Calculated properties

InAg2Au3 in Pmmn, #59, (100) surface plane, 9.6 Å thin film | DFT (r2SCAN) | density of states within about 0.2 eV of the Fermi level: 0.314 states/eV per atom
Pt4Cu5Al in P-1 | r2SCAN+SOC (remark: doubtful: it includes the strain energy of another functional's geometry) | formation energy: -0.36 eV/atom